HSE gives O interstitial in amorphous InGaZnO₄ (cooling rate 3 K/ps) (at a site where it rests at charge 0 as a peroxide ion, with O bonded to Zn at 2.08 Å, Ga at 2.20 Å, Zn at 2.21 Å, and O bonded to Ga at 1.93 Å, In at 2.20 Å) (remark: a learned potential made the glass; not checked against measurements, and a related check on crystals missed; a single hole may be bound too weakly; one site in one model) an effective U parameter (correlation energy) of 0.05 eV.